Computed values

unsupported 6-cation-layer (001) slab cleaved from ferroelectric o-ZrO₂ (Pca21), bulk polarization along c, both surfaces with 1 NH₃ adsorbed apiece per 27 Å² cell, surface polarity assigned as cleaved by PBEsol on r²SCAN+rVV10 geometries (remark: not checked against measurements) -> energy of the crystal that it was cut from relative to the bulk monoclinic (P21/c) phase 52.3 meV per cation
T-phase (P42/nmc) Hf₀.₅Zr₀.₅O₂ (100) film with 8 layers of metal ions and vacuum on both sides, Miller indices referred to a 3.6 × 3.6 × 5.2 Å cell, alternating Hf and Zr planes, 3 H₂O adsorbed per 37 Å² cell on each surface by r²SCAN on r²SCAN+rVV10 geometries (remark: not checked against measurements) -> energy of the crystal that it was cut from relative to the bulk monoclinic (P21/c) phase 113.7 meV per cation
unsupported 4-cation-layer (001) slab cleaved from ferroelectric o-HfO₂ (Pca21), polar along c, 2 O removed from each face per 26 Å² cell and 2 F added per O removed, polarity labels refer to the as-cut slab by LDA on r²SCAN+rVV10 geometries (remark: not checked against measurements) -> energy of the crystal that it was cut from relative to the bulk monoclinic (P21/c) phase 48.6 meV per cation